- AlH2Cl adsorbed on the (110) facet of Al3Ta with Al as the terminating layer: r2SCAN+rVV10//rev-vdW-DF2 (remark: the same calculation in rev-vdW-DF2 missed its lab check on binding energies) harmonic free energy of adsorption at 10 Pa (200 °C) -1.08 eV, harmonic free energy of adsorption at 10 Pa (300 °C) -0.82 eV, harmonic free energy of adsorption at 10 Pa (400 °C) -0.56 eV